Calculated properties

Within r²SCAN, an O atom (bonded to 2 In and 2 Ga; 3.19 Å from the defect) at interstitial H (charge +1; as a hydroxyl; nearest metals In at 2.3 Å, Ga at 2.4 Å, In at 2.5 Å, Ga at 2.6 Å and Ga at 2.9 Å) in amorphous-phase InGaZnO4 (remark: such values missed their lab check; a learned potential made the glass) is found to have a C_Q(¹⁷O) of -1.37 MHz and a η (EFG) of 0.59.